First-principles data

With HSE06+D3, we obtain for tetragonal Ge1 Se2 in I41/a, no. 88 a calculated energy band gap of 2.06 eV. Experiment gives Ge1 Se2 (amorphous) an optical gap of 2.2 eV (optical absorption). Calculations on hexagonal Mo1 Os4 Re3 in P-6m2, no. 187 with r²SCAN yield a G-modulus of 226 GPa and a Young modulus of 570 GPa. With r²SCAN, we obtain for tetragonal B15 H2 La3 in I4/mmm, no. 139 a lowest plasma energy ħω_p over all polarisations of 1.41 eV, a principal plasma energy ratio ħω_p,mid/ħω_p,max of 1, a flat-surface absorptance averaged over the solar spectrum of 48 %, a visible light transmittance of a film 10 nm thick of 65 %, a −ε_1/ε_2 at 633 nm of 0.00 and a reflectance at 633 nm of 14 %. With r²SCAN, we obtain for tetragonal Cs2 Cu5 Na1 Se6 in P-4m2, no. 115 a mean atomic volume of 24.2 Å³/atom.